Calculations on AlPO₄ (aluminium phosphate) [P-1, No. 2] with r2SCAN+U+rVV10 yield a magnetization M of 0.00 μ_B/atom.
Calculations on SrCa₂Al₆C₆ [P-31m, No. 162] with r²SCAN yield a mass density of 3.32 g/cm3, an energy relative to competing phases of 11 meV per atom and an E_coh of 5.18 eV/atom.
With r²SCAN, we obtain for the (3-2-12) surface plane of Ca₆MgO₇ [R-3, No. 148] a surface energy γ of 0.78 J/m².
Calculations on La₃Fe₂CrO₉ [I2₁2₁2₁, No. 24] with r2SCAN+U yield a heat of formation of -2.96 eV/atom.
With r2SCAN+U+rVV10, we obtain for CuSeO₄ (copper selenate) [P-1, No. 2] a calculated bandgap of 2.56 eV.
Calculations on the (101) surface plane of Mg₆Zn₅Ga₂Sb₂O₁₈F₂ [I-4, No. 82] with r²SCAN (remark: may be polar) yield a surface energy γ of 1.61 J/m².
With r²SCAN, we obtain for the (314) surface plane of V₆TcRh [I4/mmm, No. 139] a surface energy γ of 3.24 J/m².
Calculations on the (01-13) surface plane of Mg₃Al₁₄O₂₄ [P-3m1, No. 164] with r²SCAN (remark: may be polar) yield a surface energy γ of 1.86 J/m².